Computed values

Formula & Space group & Functional & Result \\
\hline
KV3Sb5 & P6/mmm & HSE & electronic density of states near the Fermi level (within about 0.4 eV) 0.458 states/eV per atom \\
Au4GeSb3 & Pm-3m & r²SCAN & ΔH$_{f}$ 0.03 eV atom⁻¹ \\